DFT results

## Co₄IrRu(010) surface [Amm2], 7.8-Å-thick slab
r2SCAN results
remark: doubtful: it includes the strain energy of another functional's geometry
surface energy: 2.6 J/m²

## TiW2NbO8 [Cmm2], (010) surface, 10.3 Å film
PBEsol results
surface energy: 1.3 J/m²

## Ga₂Nb₂Hf(100) surface [P4/mbm], 7.0-Å-thick slab
r2SCAN results
surface energy: 2.6 J/m²

## Al₃CuNi₂(110) surface [P4/mmm], 6.1-Å-thick slab
PBEsol results
surface energy: 1.6 J/m²

## CuTlF₃(100) surface [I4/mcm], 5.9-Å-thick slab
r²SCAN+rVV10+SOC results
remark: doubtful: it includes the strain energy of another functional's geometry
surface energy: 0.5 J/m²

## Al₄Ni₅Sc(110) surface [P4/mmm], 4.1-Å-thick slab
SG4 results
remark: doubtful: it includes the strain energy of another functional's geometry
surface energy: 1.8 J/m²

## GaCo₂Y₂(100) surface [Cmmm], 3.7-Å-thick slab
PBEsol results
surface energy: 1.5 J/m²

## Ti₂C(11-20) surface [P-3m1], 9.1-Å-thick slab
AM05 results
surface energy: 2.9 J/m²

## Mg₂Sr₃(101) surface [P4/mmm], 12.3-Å-thick slab
r²SCAN+SOC results
surface energy: 0.5 J/m²

## PrCu2Si2 [I4/mmm], (100) surface, 6.0 Å film
MACE-MPA-0 (machine-learned potential) results
surface energy: 1.4 J/m²

## ZrMn₂Ge₂(100) surface [I4/mmm], 7.5-Å-thick slab
LDA results
remark: doubtful: it includes the strain energy of another functional's geometry
surface energy: 2.7 J/m²

## Al₄Pd₅Ta(101) surface [P4/mmm], 8.7-Å-thick slab
PBEsol results
surface energy: 2.0 J/m²